According to PBEsol on HSE06 geometries, an Ag(C) center in diamond (carbon) (charge -1, spin 1, about C3v symmetry, nucleus: C with 4 C at 1.50 to 1.57 Å, 2.56 Å from the atom with the most spin, mean of 6 alike) has a ¹³C isotropic hyperfine parameter a_iso of -4.86 MHz, a dipolar ¹³C hyperfine coupling constant T (A∥ = a_iso + 2T) of 0.69 MHz and a local spin population from Voronoi analysis of 0.013 electrons.